zinc blende Al0.75Sc0.25N with Mg on 12.5% of the cation sites and compensating vacancies on 4.17% of the N sites, stress-free, one quasi-random Al30Sc12Mg6N46 cell
functional: HSE06 on r2SCAN+rVV10 geometries
remark: this method missed its lab check
calculated electronic band gap (counting any defect levels): 2.06 eV

Hf₀.₅Zr₀.₅O₂ (polar orthorhombic, No. 29) doped with In and Nb on 12.5% and 12.5% of the cation sites respectively, stress-free, one Hf₁₂Zr₁₂In₄Nb₄O₆₄ SQS, homogeneous ferroelectric reversal, oxygen shifting across the cation planes via the Pbcm phase
functional: HSE06 on r2SCAN+rVV10 geometries
calculated electronic band gap (at the transition state): 4.62 eV

Al-doped polar orthorhombic HfO₂ (Pca2₁) with Al on 6.25% of cation sites and charge-compensating vacancies on 1.56% of O sites, film orientation (111), -2% biaxial strain, Hf₃₀Al₂O₆₃ simulation cell, one quasi-random structure
functional: HSE06 on r2SCAN+rVV10 geometries
remark: not checked against measurements; the polar phase is strongly distorted
calculated electronic band gap (counting any defect levels): 5.62 eV

HfO₂ in the polar orthorhombic Pca2_1 phase, epitaxially strained to the (011) plane of the polar phase at -1% biaxial strain, in its own lowest-energy orientation
functional: HSE06 on r2SCAN+rVV10 geometries
remark: not checked against measurements
calculated electronic band gap: 6.16 eV

polar o-Hf₀.₅Zr₀.₅O₂ with 3.12% of the cations replaced by Ge, no applied stress, one quasirandom Zr₁₆Hf₁₅GeO₆₄ supercell, single-domain homogeneous reversal by way of the T phase (P4_2/nmc)
functional: HSE06 on r2SCAN+rVV10 geometries
calculated electronic band gap (at the transition state): 5.93 eV

antipolar o-ZrO₂ (Pbca) with 6.25% of cation sites occupied by Ga and 6.25% by Nb, stress-free, Zr₂₈Ga₂Nb₂O₆₄ SQS supercell, one configuration
functional: HSE06 on r2SCAN+rVV10 geometries
remark: not checked against measurements
calculated electronic band gap (counting any defect levels): 4.69 eV

anatase-phase TiO₂ with 2 Nd substituted for Ti and 1 O atom removed in a cell of 16 formula units, minimum-energy configuration among those examined, symmetry P1, at zero applied stress
functional: HSE06 on r2SCAN+rVV10 geometries
remark: not checked against measurements; 4f levels left out
calculated electronic band gap: 3.68 eV

perovskite-type SrSnO₃, coherently strained (001) film, biaxial ε∥ = -3%, I4/mcm symmetry
functional: HSE06 on r2SCAN+rVV10 geometries
remark: not checked against measurements
calculated electronic band gap: 3.99 eV

TiO₂ (anatase, 8 f.u. cell, 2 Si in place of Ti), space group C2/m, single quasi-random configuration, relaxed stress-free cell
functional: DD-PBE0 on r2SCAN+rVV10 geometries
remark: not checked against measurements
calculated electronic band gap: 3.47 eV

non-polar orthorhombic (Pbcn) HfO2 with Al on 6.25% of the cation sites and Nb on 6.25% of the cation sites, stress-free, one quasi-random Hf28Al2Nb2O64 cell
functional: HSE06 on r2SCAN+rVV10 geometries
remark: not checked against measurements
calculated electronic band gap (counting any defect levels): 5.04 eV

wurtzite AlN with Er on 4.17% of the cation sites, stress-free, one quasi-random Al46Er2N48 cell
functional: r2SCAN+rVV10
remark: the same calculation in HSE06 missed its lab check; 4f levels left out
calculated electronic band gap (counting any defect levels): 4.67 eV

Ti-substituted Pbca Hf₀.₅Zr₀.₅O₂ (antipolar orthorhombic), Ti/(all cations) = 25%, stress-free, Hf₁₂Zr₁₂Ti₈O₆₄ SQS supercell, one configuration
functional: PBEsol
remark: not checked against measurements
calculated electronic band gap (counting any defect levels): 2.60 eV